Within PET-OMat-S (machine-learned potential), Rh2PtGa [P4/mmm] is found to have an energy of formation of -0.34 eV per atom.

Within SCAN+rVV10, tetragonal BaSrBiF [P4/nmm] is found to have an energy of formation of -2.12 eV per atom.

triclinic Si₃GeTe₄I₄ [P1] was studied in BEEF-vdW, where its energy of formation equals -0.26 eV per atom.

HgGaAlS3Se [P1] was studied in optB86b-vdW (remark: doubtful: it includes the strain energy of another functional's geometry), where its energy of formation equals -0.75 eV per atom.

Within TPSS, tetragonal Lu₄Ir₂AgAuC₂ [I4/mmm] (remark: doubtful: it includes the strain energy of another functional's geometry) is found to have an energy of formation of -0.72 eV per atom.

cubic RbLi₂As [Fm3̄m] was studied in AM05, where its energy of formation equals -0.33 eV per atom.

trigonal Pb₃GeSn₂ [P3m1] was studied in HSE06, where its energy of formation equals 0.19 eV per atom.

orthorhombic In₃AlP₂Sb₂ [Cmm2] was studied in rev-vdW-DF2 (remark: doubtful: it includes the strain energy of another functional's geometry), where its energy of formation equals -0.14 eV per atom.